Q: What does r2SCAN+rVV10//rev-vdW-DF2 give for (CH3)3CNH2* dissociation to CH3C(CH2)(CH3)NH2* + H* on CH2CHCH2/Rh(111) with 3.0 CH2CHCH2 species/nm² (in-plane cell area 1.01 nm²) (remark: the same calculation in rev-vdW-DF2 missed its lab check on clean surfaces' barriers; any barrier to entering the layer is left out; the slab's lower magnetic state isn't used)?
A: The transition-state energy referenced to the vapour-phase reactant is -0.08 eV.

Q: What does RPBE//rev-vdW-DF2 give for the reaction SiH3Cl* → SiH2Cl* + H* on Si-terminated IrSi(011) (axes b < a < c) precovered with 19.1 Ir per nm² (1.57 nm² cell) (remark: the saddle is mainly another motion than the bond's breaking)?
A: The transition-state energy referenced to the vapour-phase reactant is 0.23 eV.